First-principles data

Na₂HgGeTe₄(310) surface in I4̄2m, no. 121 by r2SCAN => surface energy 0.24 J/m²